First-principles data

crystal, case, method, remark, molecular adsorption energy (negative if bound) [eV]
clean tungsten (110) surface, "(cyclopentadienyl)trimethoxohafnium adsorbed on a full inhibitor layer of acetylacetone (enol) (bound by Hacac → C5H7O2* + ½ H2; 2.7 per nm²), 1.48 nm² cell", optB88-vdW//r²SCAN+rVV10, not checked against measurements, -0.78
clean ruthenium (0001) surface, "(1,3-cyclohexadiene)(p-cymene)ruthenium adsorbed on a full inhibitor layer of (dimethylamino)trimethylsilane (bound by SiMe3(NMe2) → SiC5H14N* + ½ H2; 1.9 per nm²), less one molecule per cell,, 1.57 nm² cell", rev-vdW-DF2//r²SCAN+rVV10, not checked against measurements, -1.56
a-TiO2 with a surface OH coverage of 4.1 per nm², "tetrakis(dimethylamido)hafnium adsorbed on a full inhibitor layer of acetylacetone (enol) (bound by Hacac + OH* → C5H7O2* + H2O; 2.0 per nm²), 1.46 nm² cell", r²SCAN+rVV10, not checked against measurements; one patch of a glass that a learned potential made, -1.22
amorphous Si3N4 with 4.3×10¹⁴ cm⁻² NH2 and 4.3×10¹⁴ cm⁻² NH, "hexafluoroacetylacetone (enol) adsorbed, 1.16 nm² cell", r²SCAN+rVV10, not checked against measurements; one patch of a glass that a learned potential made; the slab has a lower form, -0.87
clean C54-TiSi2(001) surface, "dicarbonyl(methylcyclopentadienyl)(nitrosyl)molybdenum adsorbed, 1.57 nm² cell", r²SCAN+rVV10, not checked against measurements; the adsorbed molecule has a nearly broken bond; the slab has a lower form, -4.60
bare TiN(100) surface, "tricarbonyl(trimethylenemethane)ruthenium adsorbed on a full inhibitor layer of 1-hexyne (bound by BuCCH → C6H9* + ½ H2; 5.6 per nm²), less one molecule per cell,, 1.78 nm² cell", optB88-vdW//r²SCAN+rVV10, not checked against measurements, -0.73
"methylated amorphous SiO2 as a model for SiOCH, with 2.8 Si–CH3 nm⁻² and 1.4 OH nm⁻²", "bis(cyclopentadienyl)ruthenium adsorbed, 1.45 nm² cell", ωB97M-V//r²SCAN+rVV10, not checked against measurements; one patch of a glass that a learned potential made; the slab may have a lower form, -0.82
a-HfO2 with a surface OH coverage of 6.7 per nm², "(cyclopentadienyl)tris(dimethylamido)hafnium adsorbed on a full inhibitor layer of trichloro(propyl)silane (bound by Si(nPr)Cl3 + H* → SiC3H7Cl2* + HCl; 2.5 per nm²), less one molecule per cell,, 1.19 nm² cell", ωB97M-V//r²SCAN+rVV10, not checked against measurements; one patch of a glass that a learned potential made, -1.25
a-Al2O3 with a surface OH coverage of 7.2 per nm², "Mo(C6H6)2 adsorbed on a full inhibitor layer of (dimethylamino)trimethylsilane (bound by SiMe3(NMe2) + H* → SiC3H9* + C2H7N; 2.7 per nm²), 1.11 nm² cell", rev-vdW-DF2//r²SCAN+rVV10, not checked against measurements; a structure isn't fully relaxed; one patch of a glass that a learned potential made; the slab has a lower form, -0.54
amorphous Ta2O5 with 4.7 OH per nm², "H2O adsorbed on a full inhibitor layer of trimethoxy(propyl)silane (bound by Si(nPr)(OMe)3 + H* → SiC5H13O2* + CH4O; 1.6 per nm²), 1.27 nm² cell", r²SCAN+rVV10, this method missed its lab check on layers' densities and losses; one patch of a glass that a learned potential made; the slab has a lower form, -0.55
AlN(0001) with θ(NH2) = 0.75 and θ(NH3) = 0.25 per top-layer Al atom, "tricarbonyl(cycloheptatriene)molybdenum adsorbed, 1.00 nm² cell", r²SCAN+rVV10, not checked against measurements; the polar slab has an unscreened field, -0.72
bare Cu(111), "(dimethylamino)dimethyl(3,3,3-trifluoropropyl)silane adsorbed, 0.88 nm² cell", r²SCAN+rVV10, crowded by its periodic images, -1.13
clean molybdenum (110) surface, "Mo(CO)6 adsorbed on a full inhibitor layer of butanal (bound by butanal → C4H7O* + ½ H2; 5.9 per nm²), 1.54 nm² cell", r²SCAN+rVV10, not checked against measurements, -0.51
"monoclinic ZrO2(-111), hydroxylated (4.5 bridging OH per nm²)", "bis(ethylcyclopentadienyl)ruthenium adsorbed, 1.33 nm² cell", r²SCAN+rVV10, not checked against measurements, -1.09
"disordered RuO2 layer on Ru(0001), with 3.8 OH per nm² (a model of ruthenium's native oxide)", "tricarbonyl(trimethylenemethane)ruthenium adsorbed on a full inhibitor layer of acetic acid (bound by AcOH + OH* → C2H3O2* + H2O; 3.8 per nm²), less one molecule per cell,, 1.57 nm² cell", optB88-vdW//r²SCAN+rVV10, not checked against measurements; its electronic state is in doubt; one patch of a glass that a learned potential made; the reference layer relaxed to a lower form, -0.94
"Cu2O(100) with bridging OH at an areal density of 5.6/nm², standing in for copper's native oxide", "tricarbonyl(trimethylenemethane)ruthenium adsorbed on a full inhibitor layer of bis(dimethylamino)dimethylsilane (bound by SiMe2(NMe2)2 + H* → SiC4H12N* + C2H7N; 1.4 per nm²), 1.43 nm² cell", optB88-vdW//r²SCAN+rVV10, not checked against measurements, -0.76
"model of the native oxide film on cobalt, wurtzite CoO(0001) with bridging OH at a surface density of 5.7 nm⁻²", "tetrakis(ethylmethylamido)hafnium adsorbed, 1.40 nm² cell", optB88-vdW//r²SCAN+rVV10, not checked against measurements; includes a rearrangement of the surface; this method nearly closes the oxide's gap, -2.30